Computed values

Task: estimate the r2SCAN result for CsLuMo2O8 in P-3m1, no. 164.
Answer: V/N 20.9 Å³ per atom

Task: estimate the r2SCAN+rVV10 result for VO2(ClO2) in P21.
Answer: V/N 13.2 Å³ per atom

Task: estimate the r2SCAN+rVV10 result for Cr2SeSCl2 in Pmm2, no. 25.
Answer: highest hole effective mass in any crystal direction 10.63 m₀, energy separation to the next band at the valence band maximum 0.23 eV, minimum interband spacing to the next-higher band over near-edge electron states 0.01 eV and minimum VB1–VB2 splitting over states near the VBM 0.12 eV

Q: What does r2SCAN give for Ni3AgN in Pm-3m?
A: The V/N is 10.9 Å³ per atom.